compound	case	functional	remark	Ga 2p3/2 binding energy (referenced to the vacuum level of the adsorbate-free surface, calibrated to one measured line) [eV]
bare amorphous InGaZnO4	surface Ga atom (bonded to 4 O, and to N of the adsorbate; 2.0 Å below the adsorbate-free surface's top heavy atom) beside intact adsorbed In(NMe2)3, coverage 0.86 per nm²	HSE06 ΔSCF on r²SCAN+rVV10 geometries	its lab check passed, but had no case like this; one small patch, and a learned potential made the glass; its calibration, in a metal, may not carry over	1123.33